First-principles data

formula	symmetry	method	result
orthorhombic La4Ga6O15	#46	r2SCAN+rVV10	calculated density 6.00 g/cm^3; decomposition energy ΔEd (compound minus competing phases) 35 meV atom⁻¹; cohesive energy 5.94 eV/atom
tetragonal Ca4Sc3Ir2O4	#139	r²SCAN	calculated density 6.13 g/cm^3; decomposition energy ΔEd (compound minus competing phases) 61 meV atom⁻¹; cohesive energy 5.83 eV/atom; Fermi-level density of states 0.23 per eV per atom